First-principles data

| Compound | Symmetry | Case | Functional | Maximum S²σ/τ at 300 K [×10¹⁰ W/(m K² s)] | Maximum S²σ/τ at 600 K [×10¹⁰ W/(m K² s)] | Maximum S²σ/τ at 900 K [×10¹⁰ W/(m K² s)] |
|---|---|---|---|---|---|---|
| monoclinic Ga2Ge2O7 | C2/m | conduction-band electrons | HSE06 + SOC | 2.2 | 6.2 | 11 |